Computed values

We ran HSE03 on copper(II) molybdate (CuMoO₄) (Cmcm) and found that its magnetic moment per atom is 0.2 μB per atom.
We ran MVS on Hg₂MgSeTe₂ (Immm) and found that its average DOS within approximately ±0.2 eV of the Fermi level is 0.223 states/eV per atom.
We ran HSE06 hybrid DFT on Cu2Sn2Te3 (P21/c) (at 1 GPa) and found that its average DOS within approximately ±0.4 eV of the Fermi level is 0.176 states/eV per atom.
We ran DFT (PBEsol) on monoclinic TaBiBa₂O₆ and found that its volume is 16 Å³/atom.
We ran SevenNet-0 (machine-learned potential) on AgGaSe2 (P-4m2) and found that its formation enthalpy is -0.4 eV atom⁻¹. As measured, AgGaSe2 (I-42d) has a formation enthalpy of -239.4 kJ/mol (298 K, EMF).
We ran DFT (PBEsol) on Rh₃P₂ (P4̄m2) and found that its formation enthalpy is -0.7 eV atom⁻¹.
We ran PBEsol+D3(BJ) on AgIn (P4mm) (started as P4mm) (remark: doubtful: it includes the strain energy of another functional's geometry) and found that its formation enthalpy is 0.0 eV atom⁻¹.
When C2N4O4Te3 (C2/c) (at 3 GPa) is calculated with HSE06+D3, the calculated lowest direct bandgap is 0.992 eV.